H-covered Ge(001)-2×1, reaction GeH4(g) + H* → GeH3* + H2(g) (exchange with a surface group; the molecule's Ge atom gives one of its own H atoms to the leaving group, and takes the surface's) at a surface Sn atom next to Ge, 2.56 nm² cell / r2SCAN+rVV10 / transition-state interatomic distance of the Ge–Sn bond made in the reaction 4.16 Å / transition-state interatomic distance of the Ge–H bond made in the reaction 2.94 Å / d(H–H) at the TS (bond formed) 1.27 Å / transition-state interatomic distance of the Ge–H bond broken in the reaction, smaller of two values 1.56 Å / TS bond length of the longer of the two Ge–H bonds that are cleaved 1.70 Å / TS bond length of the Sn–H bond that is cleaved 1.72 Å